DFT results

Cu<sub>3</sub>BO<sub>6</sub> [#62] by DFT (r2SCAN) (remark: the magnetic order is undecided) → site magnetic moment (max.) 0.91 μB, magnetic polarization J 0.26 T, energy of the lowest non-ferromagnetic order relative to the ferromagnetic state -30 meV per magnetic atom
Sc<sub>2</sub>IrO<sub>5</sub> [#9] by hybrid DFT (HSE06) → site magnetic moment (max.) 0.30 μB, magnetic polarization J 0.00 T, energy of the lowest non-ferromagnetic order relative to the ferromagnetic state -15 meV per magnetic atom
Ni<sub>3</sub>Pd<sub>5</sub>Te [#38] by DFT (r2SCAN) → ρ 10.18 g/cc, ΔE vs. competing phases 84 meV/atom, energy of cohesion 4.14 eV per atom, DOS at the Fermi level 0.61 per eV per atom
Ni<sub>2</sub>CuSi<sub>4</sub> [#166] by DFT (r2SCAN) → atomic volume 13.2 A^3/atom
Cd2MnO4 [Pbam], (111) surface by r2SCAN+U → surface energy γ 1.03 J/m²
YFeAsO<sub>6</sub> [#2] by r2SCAN+U+rVV10 → ρ 5.06 g/cc, ΔE vs. competing phases 134 meV/atom
Fe<sub>3</sub>Mo<sub>5</sub>O<sub>12</sub> [#1], start: HSE06 by spin-polarised G₀W₀@HSE06 → E(lowest unoccupied d) − E<sub>CBM</sub> (G₀W₀/HSE06) 0.00 eV
RePdP<sub>2</sub> [#12] by r2SCAN+rVV10 → atomic volume 15.8 A^3/atom
BeTiN<sub>2</sub> [#156] by DFT (r2SCAN) → net magnetic moment μ 0.00 Bohr magnetons per atom
calcium ferrite-type CaAl2O4 [Pnma] by DFT (r2SCAN) → modulus of rigidity (G) 137 GPa, Young's modulus of elasticity 337 GPa
Sc<sub>3</sub>Ge<sub>2</sub> [#160] by DFT (r2SCAN) → atomic volume 19.9 A^3/atom
SnSi<sub>5</sub> [#11] by DFT (r2SCAN) → heat of formation 0.05 eV per atom
Mn<sub>2</sub>Co [#139] by DFT (r2SCAN) → ρ 7.45 g/cc, ΔE vs. competing phases -79 meV/atom, energy of cohesion 3.96 eV per atom, DOS at the Fermi level 0.15 per eV per atom
Au<sub>3</sub>SbSe<sub>4</sub> [#2] by r2SCAN+rVV10 → atomic volume 23.6 A^3/atom
In<sub>5</sub>BiSe [#156] by r2SCAN+rVV10 → calculated band gap E<sub>g</sub> 0.00 eV
AlTiS<sub>3</sub> [#12] by r2SCAN+U+rVV10 → heat of formation -1.36 eV per atom
orthorhombic perovskite YGaO<sub>3</sub> by an optimally tuned hybrid (PBE-based, with a spin-orbit correction) → calculated E<sub>g</sub>^dir − E<sub>g</sub> (optimally tuned hybrid) 0.00 eV
(210)-oriented NiPd<sub>2</sub> surface [#62] by DFT (r2SCAN) → surface energy γ 1.54 J/m²
YSc<sub>2</sub>Fe<sub>4</sub>Ni<sub>2</sub>Si<sub>6</sub> [#139] by DFT (r2SCAN) → site magnetic moment (max.) 2.54 μB, magnetic polarization J 0.54 T, abs(P(E<sub>F</sub>)) 12 %, energy of the lowest non-ferromagnetic order relative to the ferromagnetic state 8 meV per magnetic atom
La2TiAu4O2 [I4/mmm] by DFT (r2SCAN) → heat of formation -1.71 eV per atom
Fe<sub>21</sub>Ga<sub>7</sub>O<sub>40</sub> [#1] by DFT (r2SCAN) → calculated band gap E<sub>g</sub> 0.00 eV
(40-1)-oriented CaNb<sub>3</sub>O<sub>8</sub> surface [#8] by DFT (r2SCAN) → surface energy γ 0.75 J/m²
InRuO<sub>3</sub> [#13] by DFT (r2SCAN) → atomic volume 11.4 A^3/atom
Ni<sub>2</sub>S<sub>3</sub> [#59] by r2SCAN+rVV10 → atomic volume 18.0 A^3/atom